First-principles data

According to HSE06, Al$_{9}$TaTi$_{2}$ (C2/m, no. 12) has a calculated band gap of 0.00 eV.
According to optPBE-vdW, InRbP (C2/m, no. 12) has a calculated band gap of 0.68 eV.
At the r2SCAN level, Ra2Mg2SbPH2 (Pm) shows a calculated band gap of 1.97 eV.
According to HSE06, AlBiTe$_{3}$ (0 1 0) (P2$_{1}$/m, no. 11) (12.4 Å film) has a calculated band gap of 1.50 eV.
At the HSE06 level, InPd$_{7}$Sb$_{2}$ (I4/mmm, no. 139) shows a calculated band gap of 0.00 eV.
At the LDA (VWN) level, Rh$_{5}$Y$_{4}$Ca (1 0 1) (P4/mmm, no. 123) (10.0 Å film) shows a calculated band gap of 0.00 eV.
At the HLE17 level, Sn$_{4}$Ag$_{3}$ (0 0 1) (C2/m, no. 12) (16.6 Å film) shows a calculated band gap of 0.00 eV.
According to HSE12s, Fe$_{2}$LaSi (11$\bar{2}$0) (R3m, no. 160) (3.9 Å film) has a calculated band gap of 0.00 eV.
According to HSE06, the (010) surface of Mg3In2Ga (Cmmm) (6.8 Å film) has a calculated band gap of 0.00 eV.
According to HSE06, the (110) surface of HfAu5Zn4 (P4/mmm) (6.6 Å film) has a calculated band gap of 0.00 eV.
Experimentally, SnHgCu2Se4 (I-42m) has a band gap of 0.17 eV (tetragonal). At the HSE06 level, stannite-type SnHgCu$_{2}$Se$_{4}$ shows a calculated band gap of 0.39 eV.
According to TM, HfBa$_{2}$OS$_{3}$ (Immm, no. 71) has a calculated band gap of 1.73 eV.